Q: What does r2SCAN+rVV10 give for HfZrO4 (001) in P21/c, No. 14?
A: The γ_surf is 1.74 J m⁻².

Q: What does r2SCAN+U give for FeCrTeO6 in P-421m?
A: The mean atomic volume is 10.6 A^3/atom.

Task: estimate the r2SCAN result for the (0001) surface of Ti2IrGa3 in P63/mmc.
Answer: γ_surf 1.42 J m⁻²

Task: estimate the r2SCAN+rVV10 result for Mg2GaSbN4 (110) in Pmn21, No. 31.
Answer: γ_surf 1.61 J m⁻²